First-principles data

r2SCAN+rVV10 predicts that Sc-doped polar orthorhombic ZrO2 (Pca2₁) with Sc on 18.8% of cation sites and charge-compensating vacancies on 4.69% of O sites (stress-free, one quasi-random Zr26Sc6O61 cell, single domain, axis 1 the long one and 3 along the polarization as counted from fluorite) (remark: not checked against measurements; a more distorted form of the stress-free polar phase is lower) has an elastic stiffness coefficient c11 (Voigt notation) of 304 GPa, an elastic stiffness coefficient c22 (Voigt notation) of 381 GPa, an elastic stiffness coefficient c33 (Voigt notation) of 395 GPa, an elastic stiffness coefficient c23 (Voigt notation) of 130 GPa, an elastic stiffness coefficient c13 (Voigt notation) of 103 GPa and an elastic stiffness coefficient c12 (Voigt notation) of 143 GPa. ωB97X-D3(BJ) predicts that gaseous BMe3(NH3)⁺ (doublet, cation of: amminetrimethylboron) has a zero-point energy of 4.166 eV. rev-vdW-DF2 predicts that the reaction Co(PF3)* → Co* + PF3* on Co/Si-terminated CoSi(100) precovered with 15.4 Si per nm² (1.17 nm² cell) (remark: this method missed its lab check on clean surfaces' barriers; the surface itself rearranges; the layer rearranges into a higher form than its reference, and a lower one may exist; the barrier may be too high, as the path starts above the reactants' lowest state) has an activation energy (E_a) relative to the adsorbed reactant state of 0.94 eV and a reverse activation barrier from the separately adsorbed products of 0.43 eV. r2SCAN-D4//ωB97X-D3(BJ) gives the gas-phase ion-pair formation e⁻ + Ge(OH)3 → Ge(OH)2⁺ + OH⁻ + e⁻ (remark: not checked against measurements) a thermodynamic threshold (T = 0 K) of 10.07 eV.